Computed values

rev-vdW-DF2//r²SCAN+rVV10 run on restructured amorphous Al2O3 bearing OH groups, of which 5.4 per nm² have been replaced with fluorine, lateral cell area of 1.11 nm² (remark: a rebuilt layer, which a real surface needn't reach; one patch of a glass that a learned potential made) finished: modification-induced vacuum level shift, measured against the potential deep inside the slab = 1.59 eV
HSE run on beta-Si3N4, tantalum in an interstitial position (Ta(i)), charge 0, spin 1/2, about S6 symmetry, nucleus: Si with 4 N at 1.72 to 1.74 Å, 4.55 Å from the atom with the most spin, mean of 6 alike (remark: the isotropic part lacks core polarization) finished: eigenvalue of A(²⁹Si) closest to zero = 0.33 MHz, intermediate-magnitude principal value of the ²⁹Si hyperfine tensor = 0.78 MHz, ²⁹Si HF tensor principal value A_ii (largest in magnitude) = 0.97 MHz
r²SCAN+rVV10 run on phosphosilicate glass with one P to eight Si (modelled as Si32P4O74), one CO molecule, at one cell's bottleneck, in a ring of 9 Si, 1 P and 10 O atoms, centred 2.22 Å from the nearest atom of the undisturbed glass, closest contact C to O 2.46 Å, at the transition state (remark: the glass is a bond-switching model) finished: largest harmonic wavenumber of the guest species with the host immobilized = 2150 cm^-1, harmonic wavenumber ν̃ of the 2nd highest guest mode in a rigid glass matrix = 320 cm^-1, 3rd highest harmonic normal-mode frequency of the gas species with the glass network fixed = 270 cm^-1, ω_harm of the guest (4th highest mode, fixed host) = 200 cm^-1, ω_harm of the guest (5th highest mode, fixed host) = 140 cm^-1
rev-vdW-DF2 run on reaction TaCl5* + AlH2* → TaCl4* + AlH2Cl* on the Al-terminated Al3Ta(110) surface (remark: this method puts whole depositions too far uphill; the program warned about an electronic state) finished: reaction energy with each species adsorbed separately = -1.50 eV